First-principles data

Crystal, Space group, Case, Method, Remark, Result
rhombohedral TiHfCN, "R3m, no. 160", -, GGA-PBEsol, -, electronic density of states near the Fermi level (within about 0.4 eV) 0.277 states/eV per atom
TiVO4, Cmcm, -, WC, -, electronic density of states near the Fermi level (within about 0.4 eV) 0.457 states/eV per atom; spin polarization near the Fermi level 48.72 %; largest on-site spin moment 0.412 Bohr magnetons
orthorhombic MnFe2Pt3Ni6, "Pmm2, no. 25", "Li_Ni defect (site 1 of 6), 16.7% Li-doped", GGA-PBE, -, electronic density of states near the Fermi level (within about 0.4 eV) 0.778 states/eV per atom; spin polarization near the Fermi level -27.10 %; total spin magnetic moment of the cell 13.4 Bohr magnetons; largest on-site spin moment 3.431 Bohr magnetons
orthorhombic RbCeOSe, "Pmm2, no. 25", "As_Se defect, doped with 12.5% arsenic, biaxially strained by +1.2% in the ordered crystal's own (001) plane", GGA-PBEsol, doubtful, electronic density of states near the Fermi level (within about 0.4 eV) 1.132 states/eV per atom; spin polarization near the Fermi level 87.37 %
TaTi3Si4, Pmmm, "Nb substituting for Ta, 1 in 4", GGA-PBE, -, electronic density of states near the Fermi level (within about 0.4 eV) 0.611 states/eV per atom
hexagonal WHfS2Te2, "P-6m2, no. 187", -, rev-vdW-DF2, -, electronic density of states near the Fermi level (within about 0.4 eV) 0.501 states/eV per atom
orthorhombic AgAuPb8, "C222, no. 21", -, WC, -, electronic density of states near the Fermi level (within about 0.4 eV) 0.478 states/eV per atom
CaCu5-type LaCu5, -, "Au_Cu defect (8-fold site), 10% Au-doped", GGA-PBEsol, -, electronic density of states near the Fermi level (within about 0.4 eV) 0.592 states/eV per atom
HfTi4S3Se7, P3m1, -, LDA, -, electronic density of states near the Fermi level (within about 0.4 eV) 0.278 states/eV per atom
monoclinic Pt3Zn3Al2, "Pm, no. 6", "Sn_Al defect (12-fold site), 1 out of 8", GGA-PBEsol, -, electronic density of states near the Fermi level (within about 0.4 eV) 0.295 states/eV per atom
HfZrC2, R-3m, "neutral Hf vacancy, 28-atom cell", optB86b-vdW, -, electronic density of states near the Fermi level (within about 0.4 eV) 0.301 states/eV per atom
LaCo2Ge2, I4/mmm, -, r²SCAN, -, electronic density of states near the Fermi level (within about 0.4 eV) 0.741 states/eV per atom
hexagonal TiW2CN2, "P-6m2, no. 187", "W_Ti^0 defect, simulation box of 24 atoms", r²SCAN+SOC, -, electronic density of states near the Fermi level (within about 0.4 eV) 0.138 states/eV per atom
tetragonal BaCaNb2O6, "P4/mmm, no. 123", -, vdW-DF2, -, electronic density of states near the Fermi level (within about 0.4 eV) 0.252 states/eV per atom
hexagonal tin (Sn), "P6_3/mmc, no. 194", "Sn_i^0 defect, simulation box of 32 atoms", revTPSS, -, electronic density of states near the Fermi level (within about 0.4 eV) 0.204 states/eV per atom
orthorhombic zirconium diarsenide (ZrAs2), "Pnma, no. 62", -, LDA, -, electronic density of states near the Fermi level (within about 0.4 eV) 0.191 states/eV per atom
rhombohedral Hf4C3N, "R-3m, no. 166", "B_C defect (site 2 of 2), 1 out of 12", GGA-PBEsol, -, electronic density of states near the Fermi level (within about 0.4 eV) 0.149 states/eV per atom
rhombohedral RuPdSi4, "R-3m, no. 166", "V_Ru^0 defect, simulation box of 24 atoms", r²SCAN, doubtful, electronic density of states near the Fermi level (within about 0.4 eV) 0.326 states/eV per atom
L10 CuNi, -, "Pd_Ni defect, 1 out of 16", r²SCAN+rVV10, doubtful, electronic density of states near the Fermi level (within about 0.4 eV) 1.032 states/eV per atom
WMo2TaN4, P-6m2, "Mn substituting for Mo, 1 in 8", GGA-PBEsol, -, electronic density of states near the Fermi level (within about 0.4 eV) 0.343 states/eV per atom; spin polarization near the Fermi level 1.77 %; total spin magnetic moment of the cell 2.367 Bohr magnetons; largest on-site spin moment 2.683 Bohr magnetons
orthorhombic Cu5AuSn2, "Amm2, no. 38", "Pb_Sn defect (site 2 of 2), 25% Pb-doped", r²SCAN+SOC, -, electronic density of states near the Fermi level (within about 0.4 eV) 0.272 states/eV per atom
monoclinic Zr2TiPdSi4, "Pm, no. 6", "Ge_Si defect (next to 2 Pd, 5 Si, 2 Ti and 3 Zr), 25% Ge-doped", GGA-PBEsol, -, electronic density of states near the Fermi level (within about 0.4 eV) 0.435 states/eV per atom
hexagonal MoVS2Te2, "P-6m2, no. 187", "Cl_S defect, 25% Cl-doped", LAK, -, electronic density of states near the Fermi level (within about 0.4 eV) 0.441 states/eV per atom; spin polarization near the Fermi level -8.30 %; total spin magnetic moment of the cell 3.232 Bohr magnetons; largest on-site spin moment 0.994 Bohr magnetons
triclinic ordered Sn0.5Si0.5, "P1, no. 1", -, GGA-PBEsol, -, electronic density of states near the Fermi level (within about 0.4 eV) 0.155 states/eV per atom; mixing energy relative to Si and Sn in the R-3 structure 120.9 meV/atom
Ti2HfCN2, Imm2, "Pb substituting for Ti (site 2 of 2), 1 in 10", r²SCAN+rVV10, -, electronic density of states near the Fermi level (within about 0.4 eV) 0.337 states/eV per atom
hcp Cd, P63/mmc, "(10-10) surface, 12.7 Å film", PBE+D3, -, electronic density of states near the Fermi level (within about 0.4 eV) 0.321 states/eV per atom
trigonal TaW3Se4Te4, "P3m1, no. 156", "Br_Te defect (site 2 of 4), 1 out of 12", r²SCAN+rVV10, -, electronic density of states near the Fermi level (within about 0.4 eV) 0.360 states/eV per atom
cubic ordered Sn0.375Si0.125Ge0.5, "P-43m, no. 215", "P_Ge defect, 12.5% P-doped", LDA, -, electronic density of states near the Fermi level (within about 0.4 eV) 0.174 states/eV per atom
hexagonal TiMoSe4, "P-6m2, no. 187", "vanadium at the molybdenum position, 1 out of 4", optB88-vdW, -, electronic density of states near the Fermi level (within about 0.4 eV) 0.453 states/eV per atom
MoTe2, -, "Bi substituting for Mo in a sheet, 8.33% Bi", GGA-PBEsol, -, electronic density of states near the Fermi level (within about 0.4 eV) 0.395 states/eV per atom
CuPt-type GaAs0.5Sb0.5, -, "Ga_i^0 defect, simulation box of 28 atoms", GGA-PBEsol, doubtful, electronic density of states near the Fermi level (within about 0.4 eV) 0.114 states/eV per atom
tetragonal CuAl4, "I4/mmm, no. 139", -, GGA-PBE, doubtful, electronic density of states near the Fermi level (within about 0.4 eV) 0.324 states/eV per atom